Formula, Space group, Case, Method, Remark, HSE06 hole conductivity mass m*_cond [m_e]
CsDyBeTe3, Cmcm, -, a thermal average over PBEsol's bands (fitted to HSE06's), not converged, 0.438
zinc blende gallium phosphide, -, carriers: holes, "a thermal average over PBEsol's bands (fitted to HSE06's, with spin-orbit coupling)", -, 0.490